DFT results

Ba2Mg3GaGe4 (No. 115) by r2SCAN → universal anisotropic index 0.19
Pd2PtTe2 (No. 72) by r2SCAN → EFG asymmetry parameter η at the Te site 0.01
YAu2Ga (P63/mmc) by r2SCAN → main component V_zz of the EFG tensor at Au -2.25 ×10²¹ V/m², EFG asymmetry parameter η at the Au site 0.00, magnitude of C_Q(Au) 29.8 MHz, highest Au NQR frequency 14.9 MHz
SrGa3 (No. 194) by r2SCAN → T_vis of a 10 nm film 22 %